Calculated properties

We ran transition-state theory with Eckart tunneling on ωB97M-V//ωB97X-D3(BJ) on the gas-phase abstraction Ru(MeCp)2 + OH → Ru(cyclo[C(CH2)CHCHCHCH])(MeCp) + H2O (remark: not checked against measurements; overstated, as the saddle lies below the reactants) and found that its log₁₀[k∞(100 °C)/(cm³ molec⁻¹ s⁻¹)] is -12.2, its log₁₀[k∞(200 °C)/(cm³ molec⁻¹ s⁻¹)] is -12.3, its log₁₀[k∞(300 °C)/(cm³ molec⁻¹ s⁻¹)] is -12.4 and its log₁₀[k∞(400 °C)/(cm³ molec⁻¹ s⁻¹)] is -12.5.
We ran transition-state theory with Eckart tunneling on ωB97M-V//ωB97X-D3(BJ) on the gas-phase protolysis ZrF4 + HBr → ZrBrF3 + HF (remark: this method missed its lab check on rates) and found that its log₁₀[k∞(100 °C)/(cm³ molec⁻¹ s⁻¹)] is -15.6, its log₁₀[k∞(200 °C)/(cm³ molec⁻¹ s⁻¹)] is -15.0, its log₁₀[k∞(300 °C)/(cm³ molec⁻¹ s⁻¹)] is -14.5 and its log₁₀[k∞(400 °C)/(cm³ molec⁻¹ s⁻¹)] is -14.2.
We ran transition-state theory with Eckart tunneling on CCSD(T)//ωB97X-D3(BJ) on the gas-phase protolysis TaFI4 + HF → TaF2I3 + HI (remark: the same calculation in ωB97M-V missed its lab check on rates; its basis overbinds saddles with such heavy atoms, so the barrier is probably too low) and found that its log₁₀[k∞(100 °C)/(cm³ molec⁻¹ s⁻¹)] is -14.3, its log₁₀[k∞(200 °C)/(cm³ molec⁻¹ s⁻¹)] is -14.0, its log₁₀[k∞(300 °C)/(cm³ molec⁻¹ s⁻¹)] is -13.8 and its log₁₀[k∞(400 °C)/(cm³ molec⁻¹ s⁻¹)] is -13.6.
We ran transition-state theory with Eckart tunneling on ωB97M-V//ωB97X-D3(BJ) on the gas-phase silylation Co(Me-amd)2 + Si2H6 → Co(Me-amd)(SiH3) + SiH3N(C(CH3)(NCH3))(CH3) (Me-amd: N,N'-dimethylacetamidinate) (remark: not checked against measurements) and found that its log₁₀[k∞(100 °C)/(cm³ molec⁻¹ s⁻¹)] is -20.8, its log₁₀[k∞(200 °C)/(cm³ molec⁻¹ s⁻¹)] is -19.7, its log₁₀[k∞(300 °C)/(cm³ molec⁻¹ s⁻¹)] is -19.0 and its log₁₀[k∞(400 °C)/(cm³ molec⁻¹ s⁻¹)] is -18.4.
When the gas-phase silylation reaction SiH₂I₂ + SiHCl₃ → SiHI₂SiCl₃ + H₂ is calculated with transition-state theory with Eckart tunneling on r²SCAN-D4//ωB97X-D3(BJ) (remark: not checked against measurements), the log₁₀[k∞(100 °C)/(cm³ molec⁻¹ s⁻¹)] is -48.8, the log₁₀[k∞(200 °C)/(cm³ molec⁻¹ s⁻¹)] is -41.7, the log₁₀[k∞(300 °C)/(cm³ molec⁻¹ s⁻¹)] is -37.0 and the log₁₀[k∞(400 °C)/(cm³ molec⁻¹ s⁻¹)] is -33.6.
When the gas-phase ligand exchange SnHCl + SiH4 → SnH2 + SiH3Cl is calculated with transition-state theory with Eckart tunneling on PW6B95-D3(BJ)//ωB97X-D3(BJ) (remark: not checked against measurements), the log₁₀[k∞(100 °C)/(cm³ molec⁻¹ s⁻¹)] is -22.1, the log₁₀[k∞(200 °C)/(cm³ molec⁻¹ s⁻¹)] is -20.2, the log₁₀[k∞(300 °C)/(cm³ molec⁻¹ s⁻¹)] is -18.9 and the log₁₀[k∞(400 °C)/(cm³ molec⁻¹ s⁻¹)] is -17.9.
When the ligand exchange Ni(acac)2 + SiH₂I₂ → Ni(acac)I + SiH₂IOC(CH₃)(CHC(CH₃)(O)) in the gas phase (acac: acetylacetonate) is calculated with transition-state theory with Eckart tunneling on PBE0-D3(BJ)//ωB97X-D3(BJ) (remark: not checked against measurements; a ground state's spin is unsure; overstated, as the saddle lies below the reactants), the log₁₀[k∞(100 °C)/(cm³ molec⁻¹ s⁻¹)] is -18.7, the log₁₀[k∞(200 °C)/(cm³ molec⁻¹ s⁻¹)] is -18.3, the log₁₀[k∞(300 °C)/(cm³ molec⁻¹ s⁻¹)] is -18.1 and the log₁₀[k∞(400 °C)/(cm³ molec⁻¹ s⁻¹)] is -17.9.
When the gas-phase silylation reaction VCl₄ + Si₂Cl₆ → V(SiCl₃)Cl₃ + SiCl₄ is calculated with transition-state theory with Eckart tunneling on PW6B95-D3(BJ)//ωB97X-D3(BJ) (remark: not checked against measurements), the log₁₀[k∞(100 °C)/(cm³ molec⁻¹ s⁻¹)] is -43.2, the log₁₀[k∞(200 °C)/(cm³ molec⁻¹ s⁻¹)] is -37.2, the log₁₀[k∞(300 °C)/(cm³ molec⁻¹ s⁻¹)] is -33.3 and the log₁₀[k∞(400 °C)/(cm³ molec⁻¹ s⁻¹)] is -30.6.
We ran transition-state theory with Eckart tunneling on PW6B95-D3(BJ)//ωB97X-D3(BJ) on the gas-phase ligand-exchange reaction Ta(CH₃)₃Cl₂ + GeH₄ → TaH(CH₃)₂Cl₂ + GeH₃CH₃ (remark: not checked against measurements) and found that its log₁₀[k∞(100 °C)/(cm³ molec⁻¹ s⁻¹)] is -34.3, its log₁₀[k∞(200 °C)/(cm³ molec⁻¹ s⁻¹)] is -30.1, its log₁₀[k∞(300 °C)/(cm³ molec⁻¹ s⁻¹)] is -27.3 and its log₁₀[k∞(400 °C)/(cm³ molec⁻¹ s⁻¹)] is -25.3.
When the gas-phase silylation reaction MoI₄ + SiHCl₃ → Mo(SiCl₃)I₃ + HI is calculated with transition-state theory with Eckart tunneling on r²SCAN-D4//ωB97X-D3(BJ) (ωB97X-V for some structures) (remark: not checked against measurements), the log₁₀[k∞(100 °C)/(cm³ molec⁻¹ s⁻¹)] is -30.8, the log₁₀[k∞(200 °C)/(cm³ molec⁻¹ s⁻¹)] is -27.3, the log₁₀[k∞(300 °C)/(cm³ molec⁻¹ s⁻¹)] is -25.1 and the log₁₀[k∞(400 °C)/(cm³ molec⁻¹ s⁻¹)] is -23.4.
We ran transition-state theory with Eckart tunneling on PBE0-D3(BJ)//ωB97X-D3(BJ) on the gas-phase reaction WO₂Cl₂ + H₂O₂ → WO₂(OOH)Cl + HCl (remark: the same calculation in ωB97M-V missed its lab check on rates) and found that its log₁₀[k∞(100 °C)/(cm³ molec⁻¹ s⁻¹)] is -20.2, its log₁₀[k∞(200 °C)/(cm³ molec⁻¹ s⁻¹)] is -19.1, its log₁₀[k∞(300 °C)/(cm³ molec⁻¹ s⁻¹)] is -18.3 and its log₁₀[k∞(400 °C)/(cm³ molec⁻¹ s⁻¹)] is -17.7.
We ran transition-state theory with Eckart tunneling on PBE0-D3(BJ)//ωB97X-D3(BJ) on the gas-phase abstraction SiCl4 + GeH3 → SiCl3 + GeH3Cl and found that its log₁₀[k∞(100 °C)/(cm³ molec⁻¹ s⁻¹)] is -21.4, its log₁₀[k∞(200 °C)/(cm³ molec⁻¹ s⁻¹)] is -19.4, its log₁₀[k∞(300 °C)/(cm³ molec⁻¹ s⁻¹)] is -18.2 and its log₁₀[k∞(400 °C)/(cm³ molec⁻¹ s⁻¹)] is -17.3.
We ran transition-state theory with Eckart tunneling on ωB97M-V//ωB97X-D3(BJ) on the gas-phase reaction MoCl₄F + HF → MoCl₃F₂ + HCl (remark: this method missed its lab check on rates) and found that its log₁₀[k∞(100 °C)/(cm³ molec⁻¹ s⁻¹)] is -14.9, its log₁₀[k∞(200 °C)/(cm³ molec⁻¹ s⁻¹)] is -14.5, its log₁₀[k∞(300 °C)/(cm³ molec⁻¹ s⁻¹)] is -14.2 and its log₁₀[k∞(400 °C)/(cm³ molec⁻¹ s⁻¹)] is -14.0.
When the gas-phase protolysis Sn(CH3)4 + CH3CH2OH → Sn(CH3CH2O)(CH3)3 + CH4 is calculated with transition-state theory with Eckart tunneling on PBE0-D3(BJ)//ωB97X-D3(BJ) (remark: the same calculation in ωB97M-V missed its lab check on rates), the log₁₀[k∞(100 °C)/(cm³ molec⁻¹ s⁻¹)] is -31.6, the log₁₀[k∞(200 °C)/(cm³ molec⁻¹ s⁻¹)] is -28.0, the log₁₀[k∞(300 °C)/(cm³ molec⁻¹ s⁻¹)] is -25.6 and the log₁₀[k∞(400 °C)/(cm³ molec⁻¹ s⁻¹)] is -23.8.
We ran transition-state theory with Eckart tunneling on PBE0-D3(BJ)//ωB97X-D3(BJ) on the homogeneous gas reaction in which RhCl(CO)₂ oxidatively adds H₂S to afford RhH(SH)Cl(CO)₂ (remark: the same calculation in ωB97M-V missed its lab check on rates; overstated, as the saddle lies below the reactants; may be far slower at low pressure) and found that its log₁₀[k∞(100 °C)/(cm³ molec⁻¹ s⁻¹)] is -9.7, its log₁₀[k∞(200 °C)/(cm³ molec⁻¹ s⁻¹)] is -10.5, its log₁₀[k∞(300 °C)/(cm³ molec⁻¹ s⁻¹)] is -11.0 and its log₁₀[k∞(400 °C)/(cm³ molec⁻¹ s⁻¹)] is -11.3.
We ran transition-state theory with Eckart tunneling on PW6B95-D3(BJ)//ωB97X-D3(BJ) on the gas-phase reaction Ru(OH)₂F₃ + H₂O → Ru(OH)₃F₂ + HF (remark: the same calculation in ωB97M-V missed its lab check on rates) and found that its log₁₀[k∞(100 °C)/(cm³ molec⁻¹ s⁻¹)] is -15.2, its log₁₀[k∞(200 °C)/(cm³ molec⁻¹ s⁻¹)] is -14.9, its log₁₀[k∞(300 °C)/(cm³ molec⁻¹ s⁻¹)] is -14.6 and its log₁₀[k∞(400 °C)/(cm³ molec⁻¹ s⁻¹)] is -14.4.